DFT results

compound & case & theory & remark & quadrupole coupling C_Q of ⁷¹Ga [MHz] & field-gradient asymmetry η \\
\hline
a-InGaZnO (In:Ga:Zn = 2:2:1) & Ga atom (bonded to 4 O at 1.82 to 1.91 Å), pristine, quenched model 8 & DFT (r2SCAN) & such values missed their lab check; a learned potential made the glass & -18.8 & 0.69 \\